[r²SCAN with HSE06 band edges] rutile GeO₂ in P4₂/mnm, Mn_Ge center (remark: such peaks were too low in GaN; this method missed its lab check on levels): peak emission energy E_em for hole capture at charge -1 (if radiative) = 2.24 eV
[HSE06 on r²SCAN geometries] In₂O₃ in the amorphous state, In atom (bonded to 6 O; to 5 O without the defect; 2.98 Å from the defect) at interstitial H (charge -1; as a hydroxyl; nearest metals In at 2.3 Å, In at 2.6 Å, In at 2.7 Å, In at 2.9 Å and In at 3.0 Å) (remark: such values missed their lab check, which had only other elements; a learned potential made the glass; metals trap two of the electrons, and in HSE06 such forms are almost never as stable as charge +1; includes a lasting rearrangement of the glass; the sign means little, as η is near 1): ¹¹⁵In quadrupolar coupling constant C_Q = -148 MHz
[rev-vdW-DF2] α-cristobalite SiO₂(101) surface with 4.9 single silanol groups per nm², band of the O-H stretch of weakly hydrogen-bonded OH bonded to Si (one mode per cell) at the reacting site after the step O-HfCl3* + H2Se → O-HfCl2(SeH)* + HCl (earlier: HfCl4 binds at O-H and loses Cl as HCl), supercell cross-section 1.6 nm² (remark: not checked against measurements; the product may have lower forms): infrared intensity per cell for polarization perpendicular to the surface = 230 km/mol
[PBEsol ΔSCF on r²SCAN geometries] A-La₂O₃, Ti_La center, charge -1, atom: O with 1 Ti at 1.99 Å and 5 La at 2.67 to 3.13 Å, 2.0 Å from the defect (remark: such values missed their lab check; the ground state's spin is unsure): O 1s binding energy shift with respect to the corresponding site in the pristine bulk = 0.43 eV, ΔE_B(O 1s) relative to the perfect-crystal O site average = 0.17 eV
[DFT-HSE06] ZrSiO4 in I41/amd, La on Zr's site next to La on Zr's site, charge +2, spin 2, about C2 symmetry, nucleus: O with 1 Si at 1.65 Å and 1 Zr at 2.12 Å, with the most spin, mean of 2 alike (remark: the defect's images may have set the spin's place): isotropic ¹⁷O hyperfine constant A_iso = -12.5 MHz, anisotropic ¹⁷O hyperfine coupling constant b (A∥ = a + 2b) = -24.1 MHz, oxygen-17 quadrupole coupling constant (QCC) = -9.91 MHz, EFG asymmetry parameter η = 0.75, site spin magnetisation (Voronoi-cell integration) = 0.591 electrons, integrated s spin density inside the atomic PAW sphere = 0.011 electrons
[r²SCAN+rVV10] one O atom on free-standing monolayer h-BN with a single B vacancy whose 3 rim atoms are replaced by O (remark: barely checked against measurements): binding energy E_b at the lowest-energy site (with respect to the isolated atom, positive for binding) = 1.70 eV, deepest-site energy with respect to half an O₂ molecule = 1.10 eV, change in adsorption energy from the pristine sheet to the deepest site, negative if more strongly bound = -0.16 eV
[r²SCAN+rVV10] antipolar orthorhombic (Pbca) Hf₀.₅Zr₀.₅O₂ doped with 3.12 cat.% Sr, charge-compensated by oxygen vacancies on 1.56% of the O sites, epitaxial constraint: polar phase (111), biaxial strain 0%, orientation of lowest energy for this phase, 1 SQS, Zr₁₆Hf₁₅SrO₆₃ (remark: not checked against measurements): pseudocubic short-axis length = 5.033 angstrom, intermediate edge length of the pseudocubic cell = 5.094 angstrom, largest pseudocubic lattice parameter = 5.259 angstrom
[HISS] interstitial H in amorphous In-Hf-Zn oxide (In:Hf:Zn = 3:1:2), 145-atom sample no. 6, Fermi level at the conduction band minimum, against ½H2 (remark: a learned potential made the glass; not checked against measurements; includes a lasting rearrangement of the glass): formation energy of a hydroxyl with two nearby trapped electrons at the most stable site in charge state -1 = -1.15 eV